Computed values

Formula	Symmetry	Method	Remark	Formation energy [eV per atom]	lab value
Pt₂Mo₅Ti	P4̄m2	PET-OMat-S (machine-learned potential)	-	-0.24	-
VNbTi₂N₄	Cmmm	DFT-PBEsol	-	-1.54	-
Ba3CdF8	Pm-3m	DFT-PBEsol	-	-3.44	-
hafnium diphosphide	P6/mmm	DFT-r2SCAN	-	-0.17	-
ordered AgAl₀.₅Ga₀.₅Te₂	I4̄	PET-OMAD-S (machine-learned potential)	-	-0.25	-
rhombohedral sodium azide	-	rVV10	doubtful: it includes the strain energy of another functional's geometry	-0.12	formation enthalpy 21.25 kJ/mol (298 K)
ordered Hf₀.₅Zr₀.₅N	P6̄m2	DFT-PBEsol	-	-1.87	-
TaNb	P4/nmm	WC	doubtful: it includes the strain energy of another functional's geometry	-0.01	-